Computed values

At the HSE06 on r2SCAN+rVV10 geometries level, a freestanding (110)-oriented monoclinic HfO<sub>2</sub> (P21/c) thin film with a thickness of 6 cation layers (bare) (remark: not checked against measurements; the k-mesh can miss a band edge) shows an ionisation energy (mean of both faces) of 6.79 eV, an electron affinity averaged over both surfaces of 1.59 eV and a calculated band-gap energy (counting any surface states) of 5.20 eV. According to one-shot HSE06 on r2SCAN+rVV10 orbitals and geometries, a freestanding (100)-oriented monoclinic ZrO<sub>2</sub> (P21/c) thin film with a thickness of 6 cation layers (at +3% biaxial strain, bare) (remark: not checked against measurements; the k-mesh can miss a band edge) has an ionisation energy (mean of both faces) of 8.32 eV, an electron affinity averaged over both surfaces of 3.29 eV and a calculated band-gap energy (counting any surface states) of 5.03 eV.